{"formula": "initially clean Ag(100) after adsorption of 3.0 Br atoms per nm²", "case": "1.33 nm² cell", "xc": "r²SCAN+rVV10", "number of broken back bonds in the cell": 0.0}
{"formula": "antipolar o-HfO2 (Pbca) with 12.5% of cation sites occupied by Ga and 12.5% by Nb", "case": "stress-free, one quasi-random Hf24Ga4Nb4O64 cell", "xc": "LDA", "remark": "not checked against measurements", "calculated band gap (counting any defect levels) [eV]": 3.03}
{"formula": "clean α-Al2O3(0001)", "case": "Cl atom (in Cl2HSi; bonded to Si, and to Al of the surface; one of 2 alike) of reacted SiHCl3 (split into Cl2HSi (on Al and O) and Cl (on Al)), coverage 0.73 per nm²", "xc": "r²SCAN+rVV10", "remark": "other products may be lower", "bond length Cl-Si [Å]": 2.14, "bond length Cl-Al (to the surface) [Å]": 2.53, "height above the adsorbate-free surface's top heavy atom [Å]": 2.5}
{"formula": "gaseous HCS⁻", "case": "singlet, anion of: thioformyl radical", "xc": "r²SCAN-D4//ωB97X-D3(BJ)", "electronic energy of the triplet relative to the singlet [eV]": 0.11}
{"formula": "the aqueous conversion of [MoO2(C3H2O4)(OH)(H2O)]⁻ (distorted octahedral, singlet, ligand bound by 2 carboxyl O) to [MoO3(C3H3O4)]⁻ (tetrahedral, singlet, ligand bound by 1 carboxyl O, protonated at carboxyl O)", "case": "balanced by liquid water; ligand, in any protonation state: malonate", "xc": "r²SCAN-D4/SMD//B3LYP-D4 with no outer waters", "remark": "not checked against measurements", "standard Gibbs energy change at 25 °C [kJ/mol]": 7.7}
{"formula": "Ta-doped SnO2 (P42/mnm, 2.08% of Sn sites substituted, 5.7×10²⁰ cm⁻³)", "case": "periodic array of neutral dopants, at the undoped r2SCAN lattice", "xc": "r²SCAN", "remark": "the same calculation in HSE06 missed its lab check", "change from spin-orbit coupling in the optical effective mass (undoped host with as many electrons in rigid bands) [%]": 0.0}
{"formula": "reaction TiCl4(AsH3)(g) + e⁻ → TiCl4⁻(g) + AsH3(g)", "xc": "r²SCAN-D4//ωB97X-D3(BJ)", "remark": "not checked against measurements", "thermochemical threshold energy at 0 K [eV]": -2.42}
{"formula": "the gas-phase dissociative ionization e⁻ + tBuCHO → (CH3)3CCO + H⁺ + 2 e⁻", "case": "parent molecule: 2,2-dimethylpropanal", "xc": "CCSD(T)//ωB97X-D3(BJ)", "thermochemical threshold energy at 0 K [eV]": 17.37}
{"formula": "gas-phase dissociative ionization e⁻ + Sc(OMe)2 → Sc(OMe) + OCH3⁺ (rearranged) + 2 e⁻", "xc": "B2GP-PLYP-D3(BJ)//ωB97X-D3(BJ)", "remark": "not checked against measurements; spin-contaminated", "thermochemical threshold energy at 0 K [eV]": 11.88}
{"formula": "slab model of the tetragonal Hf0.5Zr0.5O2 (101) surface (P42/nmc, free-standing, 6 cation layers)", "case": "indexed on a 3.6 × 3.6 × 5.2 Å cell, Hf and Zr in alternate planes, bare, doped with 1 Ti for Hf per 45 Å² cell, dopants in the outermost cation layer", "xc": "one-shot HSE06 on r²SCAN+rVV10 orbitals and geometries", "remark": "not checked against measurements; the doped film is only metastable; the k-mesh can miss a band edge", "ionisation energy (face near the dopants) [eV]": 7.66, "ionisation energy (far face) [eV]": 7.89, "electron affinity (face near the dopants) [eV]": 2.96, "electron affinity (far face) [eV]": 3.19, "calculated band gap (counting any surface states) [eV]": 4.71}
{"formula": "surface reaction CH2CHCH2_ads → CH2CH_ads + CH2_ads at the Co/Si-terminated (100) surface of CoSi", "xc": "rev-vdW-DF2", "remark": "this method missed its lab check; the barrier may be too low, as DFT didn't follow the whole path", "activation barrier from the adsorbed reactant [eV]": 1.16}
{"formula": "rutile cell of 8 TiO2 formula units in which 2 In and 2 Ta occupy Ti sites", "case": "lowest arrangement found, stress-free, space group Ima2, the ideal rutile cell's axes a ≤ b, single domain at 0 K and fixed strain", "xc": "r²SCAN+rVV10 with PBEsol's Born charges and ε∞", "remark": "this method missed its lab check; undoped rutile TiO2 comes out much too soft", "lowest principal static permittivity": 28.4, "middle principal static permittivity": 90.8, "highest principal static permittivity": 186}
{"formula": "gas-phase reaction GeH3(NiPr2) → GeH2 + HNiPr2", "xc": "ωB97M(2)//PBE0-D3(BJ)", "remark": "not checked against measurements", "activation enthalpy at 298 K (one step) [kJ/mol]": 214.5}
{"formula": "Langmuir–Hinshelwood step N2H4* + Cl* → NH2NH* + HCl* on the (110) surface of Mo precovered with 5.3 Cl per nm²", "case": "1.12 nm² cell", "xc": "r²SCAN+rVV10//rev-vdW-DF2", "remark": "not checked against measurements; the layer rearranges into a higher form than its reference, and a lower one may exist; an adsorbed state may be short-lived", "reaction energy (each species adsorbed separately) [eV]": 1.02}
{"formula": "O vacancy near the interface of HfO2/SiO2 on Si(001)", "case": "0.3 Å into the Si from interface 1, the upper (001) face of Si against SiO2, total charge 0, reaction: Si-Si + HF → Si-F + H-Si", "xc": "HISS", "remark": "one path at one site in one model; more than one step, with one saddle converged; not checked against measurements", "forward barrier [eV]": 1.43, "reverse barrier [eV]": 1.88}
{"formula": "solid Al(iPr-guan)(NMe2)2", "case": "molecular crystal, space group P21/c, 4 formula units per primitive cell", "xc": "r²SCAN-D4//rev-vdW-DF2", "remark": "the same calculation in rev-vdW-DF2 missed its lab check on differences between like compounds", "static sublimation energy (no vibrations) [kJ/mol]": 101.6, "sublimation enthalpy at 298 K (estimated as the static energy minus 2RT) [kJ/mol]": 96.6, "D4 dispersion part of the static sublimation energy [kJ/mol]": 65.3}
{"formula": "[GaCl5]2- in aqueous media", "case": "trigonal bipyramidal, singlet", "xc": "B3LYP-D4/C-PCM with no outer waters", "shortest bond length from Ga to Cl [Å]": 2.284, "longest bond length from Ga to Cl [Å]": 2.447}
{"formula": "Lu-substituted InGaZnO4 (R3m, 25% of the Zn sublattice, 3.1×10²¹ cm⁻³)", "case": "crystal with Ga and Zn in separate layers, periodic array of neutral dopants, at the undoped r2SCAN lattice, no spin-orbit coupling", "xc": "LAK on r²SCAN geometries", "remark": "not checked against measurements", "number of free electrons per dopant": 1}
{"formula": "wurtzite GaN", "sg": "P63mc", "case": "complex formed by a substitutional calcium impurity at the gallium site and a nitrogen monovacancy (Ca(Ga)–V(N)), net spin 1 μB at charge +1 and 0 μB at charge 0", "xc": "r²SCAN + one-dimensional multiphonon theory with HSE06 coupling", "remark": "other routes probably dominate; such values missed their lab check badly, and real capture can be far faster", "direct multiphonon capture cross-section at 300 K (electron capture at charge +1) [cm²]": 1e-16}
{"formula": "gas-phase reaction Si(iBu)(NMe2)3 → SiH(NMe2)3 + Me2C=CH2", "xc": "transition-state theory on ωB97M-V//PBE0-D3(BJ)", "remark": "not checked against measurements", "log10 of the high-pressure rate constant in s⁻¹ (200 °C)": -22.0, "log10 of the high-pressure rate constant in s⁻¹ (300 °C)": -15.9, "log10 of the high-pressure rate constant in s⁻¹ (400 °C)": -11.5}
{"formula": "the reaction Al(C2H5)F2* → Al(C2H5)F* + F* on Al-terminated γ-TiAl(110)", "xc": "harmonic transition-state theory on r²SCAN+rVV10//rev-vdW-DF2", "remark": "the same calculation in rev-vdW-DF2 missed its lab check on barriers; the slab's lower magnetic state isn't used", "log10 of the forward rate constant in s⁻¹ (200 °C)": 5.6, "log10 of the forward rate constant in s⁻¹ (300 °C)": 6.9, "log10 of the forward rate constant in s⁻¹ (400 °C)": 7.8, "log10 of the backward rate constant in s⁻¹ (300 °C, per site at unit coverages)": 10.8, "log10 of the reaction probability per collision from the gas (300 °C)": 0.0}
{"formula": "cubic BAs", "sg": "F-43m", "case": "Cu on B's site, charge -2", "xc": "GGA-PBEsol", "distance from Cu to As (the 4 nearest As) [Å]": 2.20, "stretching force constant between Cu and As (the 4 nearest As) [eV/Å²]": 10.4}
{"formula": "O vacancy holding one H in amorphous In-Ga oxide (In:Ga = 2:1)", "case": "mean over 3 sites with 1 In + 2 Ga around the site", "xc": "HSE06", "remark": "a learned potential made the glass; not checked against measurements; in r2SCAN it would probably ionise first at some sites", "lowest single-hop barrier (charge +1, H moves among the metals) [eV]": 1.07, "lowest single-hop barrier (charge +1, from H on metal to a hydroxyl) [eV]": 1.27}
{"formula": "Cu", "sg": "Fm-3m", "case": "Ga_Cu at the 1/2⟨110⟩ edge dislocation, Burgers vector 1/2⟨110⟩, line along ⟨112⟩, glide plane (111), one defect per 8.7 Å of line", "xc": "GGA-PBEsol", "distance from Ga to its nearest atom (at the core) [Å]": 2.46, "Löwdin charge of Ga (at the core) [e]": -1.46, "distance of its best site from the core's centre [Å]": 3.0, "excess Voronoi volume of its best site in the clean core [%]": 5.2}